DFT results

Q: What does HSE06 give for hcp Ba(10-10) [P63/mmc] (11.3 Å thick film)?
A: The calculated Eg is 0.00 eV.
As measured, bulk Ba (bcc, Im-3m) has a band gap of 0 eV (a metal, no gap).

Q: What does HSE06 give for Sc4Pd2Ag(0001) [R-3m] (7.4 Å thick film)?
A: The calculated Eg is 0.00 eV.

Q: What does HSE06 give for an atomically thin sheet of Sn2InSbSe5 [Cmc21] (1 layer thick)?
A: The calculated Eg is 1.61 eV.

Q: What does r²SCAN give for LaYAuZn(110) [P4mm] (5.1 Å thick film)?
A: The calculated Eg is 0.00 eV.

Task: estimate the evGW0@r²SCAN result for Sc2GaAlO6 [R-3].
Answer: calculated Eg 7.49 eV

Q: What does vdW-DF-cx give for HfIrSn(110) [F-43m] (11.1 Å thick film)?
A: The calculated Eg is 0.00 eV.

Task: estimate the r²SCAN+SOC result for Ta3V3Rh2(10-10) [R32] (4.0 Å thick film).
Answer: calculated Eg 0.00 eV

Q: What does HISS give for the (110) surface of Co2NiCu2 [I4mm] (6.9 Å film)?
A: The calculated Eg is 0.00 eV.

Q: What does HSEsol give for Ti3TaC3 [Cmcm]?
A: The calculated Eg is 0.00 eV.

Task: estimate the GW (G0W0@PBEsol) result for the (0001) surface of hexagonal LaH3O3 [P63/m] (9.5 Å film) (remark: doubtful).
Answer: calculated Eg 6.27 eV

Q: What does r²SCAN give for a (001) surface slab of RuNiSi (~10 Å thick, indexed on the ordered crystal's axes)?
A: The calculated Eg is 0.00 eV.

Q: What does PBEsol give for Pd2In2Ga [Cm]?
A: The calculated Eg is 0.00 eV.

Task: estimate the HSE06 result for MgGa3 [Pm-3m].
Answer: calculated Eg 0.00 eV

Task: estimate the TASK result for NaAuC2(110) [P4/mmm] (10.5 Å thick film).
Answer: calculated Eg 2.44 eV

Task: estimate the HSE06 result for MgLa2Y(100) [C2/m] (13.1 Å thick film).
Answer: calculated Eg 0.00 eV

Task: estimate the HSE06 result for CoPtNi3(11-20) [R3m] (7.7 Å thick film).
Answer: calculated Eg 0.00 eV

Q: What does r²SCAN+SOC give for the (100) surface of BaAu3Si [I4mm] (9.3 Å film)?
A: The calculated Eg is 0.00 eV.

Q: What does PBEsol give for Hf4TaMo3Nb4 [I4mm]?
A: The calculated Eg is 0.00 eV.

Q: What does r²SCAN give for CsLaTe2 [R3m]?
A: The calculated Eg is 2.10 eV.

Task: estimate the HISS result for ZrTiMo2C4(010) [C2/m] (7.7 Å thick film).
Answer: calculated Eg 0.00 eV

Task: estimate the TM result for Cd4MgZnS6 [P1].
Answer: calculated Eg 1.63 eV

Q: What does r²SCAN give for LiMnIrO6(11-20) [P312] (7.5 Å thick film) (remark: doubtful)?
A: The calculated Eg is 0.18 eV.

Task: estimate the PBEsol result for ScAg2Zn(110) [Cmcm] (10.2 Å thick film).
Answer: calculated Eg 0.00 eV

Task: estimate the optB88-vdW result for full-Heusler VRu2Ga(110) (6.3 Å thick film).
Answer: calculated Eg 0.00 eV